First-principles data

crystal  space group  system  functional  remark  result
Al(N(CH3)2)(CH3)* on D0₂₃-ZrAl3(110) (Al-terminated)  -  -  rev-vdW-DF2  -  net Bader charge on the adsorbate -0.46 e; work function change on adsorption (one adsorbate per 1.47 nm²) -0.28 eV; highest harmonic wavenumber of the adsorbate 2996 cm-1
B4 zinc oxide  -  Cu_Zn–Na_Zn center, charge 0, spin 1, about Cs symmetry, nucleus: Zn with 4 O at 1.95 to 2.04 Å, 3.23 Å from the atom with the most spin, mean of 2 alike  HSE  -  quadrupole coupling eQVzz/h of ⁶⁷Zn 12.2 MHz; field-gradient asymmetry η 0.38; net spin on the atom (in its Voronoi cell) 0.005 electrons; net s spin on the atom (in its PAW sphere) -0.002 electrons; net d spin on the atom (in its PAW sphere) 0.007 electrons
otherwise H-covered 4H-SiC(0001)  -  reaction H(g) + Cl* → HCl(g) (abstraction by a radical) at a surface Si atom, a neighbouring Si bears H, 0.98 nm² cell  r2SCAN+rVV10  -  H-Cl distance at the transition state (a bond that the reaction forms) 1.51 Å; Si-Cl distance at the transition state (a bond that the reaction breaks) 2.38 Å; lower bound on the transition state's imaginary frequency 326 cm-1
a-SiCN:H with 21 at.% H (modeled as Si46N32C26H28)  -  reaction Si-H + HBr → Si-Br + H2 of one molecule with one Si-H bond, Si–H 1.49 Å, one bond taken as typical, target Si bearing 1 H, 1 N and 2 C, outgoing H linked to 1 Si  PBE0-D3(BJ) on r2SCAN+rVV10 geometries  the glass is a bond-switching model; this glass's gap and easiest reactions may be those of defects  calculated gap of the cell at Γ (before the molecule comes) 4.64 eV; calculated gap of the cell at Γ (with the molecule beside it, before it reacts) 4.64 eV; calculated gap of the cell at Γ (at the transition state) 4.59 eV; calculated gap of the cell at Γ (in the product) 4.64 eV
a single V adatom on bare θ-TaN(0001), ending in Ta  -  -  rev-vdW-DF2  -  distance to the nearest Ta atom (at its lowest site) 2.65 Å; height above the clean surface's outermost atom (at its lowest site) 2.00 Å; Bader charge (at its lowest site) 0.07 e; magnitude of its Hirshfeld spin moment (at its lowest site) 2.44 μB
monoclinic hafnium oxide  #14  Mg_Hf–N_O center, charge 0, spin 1/2, on the O site with 3 Hf at a mean 2.08 Å, about C1 symmetry, nucleus: O with 3 Hf at 2.14 to 2.18 Å and 1 Mg at 2.29 Å, 2.67 Å from the atom with the most spin  PBEsol on HSE06 geometries  -  isotropic ¹⁷O hyperfine coupling a -6.74 MHz; axial ¹⁷O hyperfine coupling b (A∥ = a + 2b) -3.67 MHz; net spin on the atom (in its Voronoi cell) 0.023 electrons
zinc-blende gallium phosphide  -  H_i, charge +1, C3v symmetry, local vibrational mode: the highest of 4, mainly a stretch of P-H  HSE06 at r2SCAN's lattice  rough, as the stretch pulls hard on its neighbours  harmonic wavenumber (64-site cell, one k-point) 2457 cm-1
clean (110) surface of tungsten  -  C atom (bonded to H and 2 C, and to 2 W of the surface) of intact adsorbed RuCp2, areal coverage of 0.88 per square nanometer  r2SCAN+rVV10  partly dissociated, with a bond stretched by over 18%  bond length C-H 1.09 Å; shortest bond length C-C 1.48 Å; longest bond length C-C 1.57 Å; shortest bond length C-W (to the surface) 2.29 Å; longest bond length C-W (to the surface) 2.38 Å; height above the adsorbate-free surface's top heavy atom 1.9 Å
gas-phase formation of GaH3 and HF from GaH2F and H2 by protonolysis  -  -  transition-state theory with Eckart tunneling on PBE0-D3(BJ)//ωB97X-D3(BJ)  the same calculation in ωB97M-V missed its lab check on rates  log10 of the rate constant in cm³ molecule⁻¹ s⁻¹ (100 °C, high-pressure limit) -24.5; log10 of the rate constant in cm³ molecule⁻¹ s⁻¹ (200 °C, high-pressure limit) -21.9; log10 of the rate constant in cm³ molecule⁻¹ s⁻¹ (300 °C, high-pressure limit) -20.1; log10 of the rate constant in cm³ molecule⁻¹ s⁻¹ (400 °C, high-pressure limit) -18.9
zinc-blende SiGe  -  Fe_Si, an ordered alloy, charge 0, spin 2, about C3v symmetry, nucleus: Ge with 4 Si at 2.39 to 2.40 Å, 6.06 Å from the atom with the most spin, mean of 6 alike  PBEsol on HSE06 geometries  not a gapped ground state in this method; the isotropic part lacks core polarization  isotropic ⁷³Ge hyperfine coupling a -1.54 MHz; axial ⁷³Ge hyperfine coupling b (A∥ = a + 2b) -0.30 MHz
one Cl atom on a free-standing trigonal-prismatic (1H) WS2 monolayer with one missing S in each face at the closest possible spacing  -  at the point of landing  HSE06-D3(BJ) on r2SCAN+rVV10 geometries  -  net spin moment 1 μB; calculated gap between the filled and empty levels at Γ (in a periodic sheet of 79 atoms) 1.04 eV
wurtzite AlN  P63mc  Ge on Al's site next to a vacancy of N, net spin 1 μB at charge -1 and 0 μB at charge -2, in a metastable form at charge -1  HISS + one-dimensional multiphonon theory with HSE06 coupling  one charge is never the lowest (negative U); other routes probably dominate; depends on where the coupling is taken; such values missed their lab check badly, and real capture can be far faster  direct multiphonon capture cross-section at 300 K (electron capture at charge -1) 8.6e-22 cm²
2H-WSe2 (P63/mmc) with Cl on 1% of the Se sites (3.2×10²⁰ cm⁻³)  -  bulk layered crystal, periodic array of neutral dopants, at the undoped r2SCAN+rVV10 lattice, no spin-orbit coupling  r2SCAN on r2SCAN+rVV10 geometries  the same calculation in HSE06 missed its lab check  calculated change in the band gap (undoped host with as many electrons in jellium) -0.001 eV; optical effective mass (undoped host with as many electrons in jellium) 0.544 m_e; unscreened plasma energy (undoped host with as many electrons in jellium) 0.904 eV
amorphous InGaZnO_x (In/Ga/Zn molar ratio 2/1/2)  -  Zn atom (bonded to 4 O; 2.80 Å from the defect) at an O vacancy holding one H (charge -1; as H on metal; the missing O was bonded to 1 Ga and 3 Zn; nearest metals Zn at 1.7 Å, Ga at 2.1 Å, Zn at 2.5 Å, Zn at 2.8 Å and In at 2.8 Å)  r²SCAN  such values missed their lab check; a learned potential made the glass; it may ionize in a larger cell; metals trap two of the electrons, and in HSE06 such forms are almost never as stable as charge +1  quadrupole coupling C_Q of ⁶⁷Zn -22.8 MHz; field-gradient asymmetry η 0.81
Si vacancy near the Si/Si0.75Ge0.25(001) interface, with the Si pseudomorphic  -  interface 1, 7.6 Å into the Si0.75Ge0.25 layer, first shell 1 Ge + 3 Si, E_F at the VBM (Si0.75Ge0.25), μ_Si from elemental Si  HISS  one site in one model; a broken-symmetry spin state; not checked against measurements  formation energy (charge 0) 4.37 eV
boron nitride (BN)  #216  Mo_i, minimum-energy geometry along the jump path  r²SCAN  a rival form or path lies close; not checked against measurements  relaxation volume (charge +2, Fermi level at the valence band top) 24.8 Å³; relaxation volume (charge +2, Fermi level at the conduction band bottom) 25.9 Å³